Simulation summary

formula; space group; system; theory; remark; result
4H-SiC; P63mc; interstitial Ta, 4H polytype, charge +3, no free-carrier scattering, 1e20 defects/cm³; PBEsol (partly with r2SCAN force constants) + T-matrix and Boltzmann transport; "the same calculation in r2SCAN missed its lab check on dopants that give free carriers; the defect's scattering is probably a little low; from a small supercell, whose images affect the defect strongly"; "mean inverse phonon lifetime at 2 THz from defect-induced force-constant changes alone 0.45 ns⁻¹; mean inverse phonon lifetime at 3 THz from defect-induced force-constant changes alone 2.9 ns⁻¹; mean inverse phonon lifetime at 4 THz from defect-induced force-constant changes alone 13 ns⁻¹; mean inverse phonon lifetime at 6 THz from defect-induced force-constant changes alone 120 ns⁻¹; mean inverse phonon lifetime at 8 THz from defect-induced force-constant changes alone 170 ns⁻¹; mean inverse phonon lifetime at 12 THz from defect-induced force-constant changes alone 210 ns⁻¹"
rock-salt MgO; -; Pd-for-Mg substitution (Pd(Mg)), q = +2, n_def = 1 × 10²⁰ cm⁻³, no scattering by free carriers; HSE06 (partly with r2SCAN force constants) + T-matrix and Boltzmann transport; "the same calculation in r2SCAN missed its lab check on dopants that give free carriers; the defect's scattering is probably a little low"; "mean inverse phonon lifetime at 2 THz from defect-induced force-constant changes alone 0.032 ns⁻¹; mean inverse phonon lifetime at 3 THz from defect-induced force-constant changes alone 0.22 ns⁻¹; mean inverse phonon lifetime at 4 THz from defect-induced force-constant changes alone 0.79 ns⁻¹; mean inverse phonon lifetime at 6 THz from defect-induced force-constant changes alone 12 ns⁻¹; mean inverse phonon lifetime at 8 THz from defect-induced force-constant changes alone 70 ns⁻¹; mean inverse phonon lifetime at 12 THz from defect-induced force-constant changes alone 160 ns⁻¹"
ZnInGaO4; R3m; Au on Ga's site, ordered model, neutral, 1e20 defects/cm³; PBEsol (partly with r2SCAN force constants) + T-matrix and Boltzmann transport; "the same calculation in r2SCAN missed its lab check; the real, disordered material conducts heat much less well"; mean inverse phonon lifetime at 1.5 THz from defect-induced force-constant changes alone 3.2 ns⁻¹
zinc-blende GeSi; -; interstitial F (F(i)), ordered model, q = +1, n_def = 1×10²⁰ cm⁻³, without phonon-carrier scattering; r2SCAN + T-matrix and Boltzmann transport; "this method missed its lab check on dopants that give free carriers; the real, disordered material conducts heat much less well; rough, as an atom is too loosely held to be harmonic; its structure depends on the supercell's size"; "mean inverse phonon lifetime at 0.5 THz from defect-induced force-constant changes alone 0.037 ns⁻¹; mean inverse phonon lifetime at 1 THz from defect-induced force-constant changes alone 6.3 ns⁻¹; mean inverse phonon lifetime at 1.5 THz from defect-induced force-constant changes alone 5.7 ns⁻¹; mean inverse phonon lifetime at 2 THz from defect-induced force-constant changes alone 53 ns⁻¹; mean inverse phonon lifetime at 3 THz from defect-induced force-constant changes alone 52 ns⁻¹; mean inverse phonon lifetime at 4 THz from defect-induced force-constant changes alone 34 ns⁻¹"